With PBEsol, we obtain for AgZrHfMg in No. 99 a bulk modulus of 83 GPa.

Calculations on Al3P2Sb in No. 44 with r2SCAN yield a bulk modulus of 77 GPa.

Calculations on K3RbCs2TeS2Se3 in No. 1 with PBEsol yield a bulk modulus of 15 GPa.

Calculations on Ti4Ag in No. 139 with PBEsol yield a bulk modulus of 118 GPa.

Calculations on KRhTe2 in P-3m1 with rev-vdW-DF2 yield a bulk modulus of 43 GPa.

Calculations on Rh2V in No. 63 with PBEsol yield a bulk modulus of 273 GPa.

With MACE-MPA-0 (machine-learned potential), we obtain for Al2Sr2O5 in No. 12 a bulk modulus of 105 GPa.

Calculations on As2S2Se in No. 160 with rev-vdW-DF2 yield a bulk modulus of 41 GPa.

Calculations on KRb3Br4F4 in No. 38 with HSE06 yield a bulk modulus of 19 GPa.

With PET-MAD-S 1.6 (machine-learned potential), we obtain for Ag2K6IBr3 in No. 5 a bulk modulus of 12 GPa.

With PET-OMat-S (machine-learned potential), we obtain for In2Pt3W in No. 123 a bulk modulus of 166 GPa.

Calculations on SrHe2TiF6 in Fm-3m with PBEsol yield a bulk modulus of 54 GPa.

With N12, we obtain for InCd2LiSe4 in No. 121 a bulk modulus of 39 GPa.

With PBEsol, we obtain for Ag2SrTe2 in No. 139 a bulk modulus of 50 GPa.

Calculations on Sr3Ga4 in Immm with PET-OMAD-S (machine-learned potential) yield a bulk modulus of 32 GPa.

With PET-OMat-S (machine-learned potential), we obtain for Bi2AlBaLi in No. 119 a bulk modulus of 31 GPa.

Calculations on BClBrI in P21/m with LDA yield a bulk modulus of 11 GPa.

With PBEsol, we obtain for SrCaBiSbO6 in R3 a bulk modulus of 124 GPa.

With PBEsol, we obtain for Ag2MgSiTe4 in No. 121 a bulk modulus of 46 GPa.

Calculations on CuGeP2 in I-42d with PBEsol yield a bulk modulus of 94 GPa.

With PET-OMAD-S (machine-learned potential), we obtain for Al3RhTi2 in No. 156 a bulk modulus of 111 GPa.

With Stillinger-Weber (force field), we obtain for ordered HgS0.6Se0.4 in No. 160 a bulk modulus of 61 GPa.

Calculations on AgGa2AsSe2 in I-4m2 with PET-OMat-S (machine-learned potential) yield a bulk modulus of 52 GPa.

With PBEsol, we obtain for AlCo3Ti2 in No. 166 a bulk modulus of 197 GPa.

Calculations on MoVC2 in No. 160 with PBEsol yield a bulk modulus of 345 GPa.

Calculations on TaHfWC3 in No. 44 with PBEsol yield a bulk modulus of 327 GPa.

With HSE06, we obtain for GaIn3N2As2 in No. 38 a bulk modulus of 91 GPa.

Calculations on Al3Sc4N7 in No. 160 with PET-OMat-S (machine-learned potential) yield a bulk modulus of 213 GPa.

Calculations on Fe4Y4BC3 in No. 107 with PBEsol yield a bulk modulus of 98 GPa.

Calculations on AlLiSi in No. 216 with PET-OMAD-S (machine-learned potential) yield a bulk modulus of 67 GPa.

With PET-OMAD-S (machine-learned potential), we obtain for Sc2S2Te in No. 71 a bulk modulus of 50 GPa.

Calculations on As4SO3 in No. 1 with r2SCAN+D3(BJ) yield a bulk modulus of 25 GPa.